rev-vdW-DF2 run on BSb [F-43m] finished: E_f = 0.37 eV/atom